Calculated properties

PBEsol gives ordered Mg0.5Zn0.5S0.5Se0.5 (No. 156) a density of 3.709 g cm⁻³, an average nearest-neighbor distance of 2.417 Å, an a-axis lattice constant of 3.967 Å, a c-axis lattice parameter of 19.78 Å and a ⟨dNN⟩ (Mg site, 4-fold coordination) of 2.510 Å.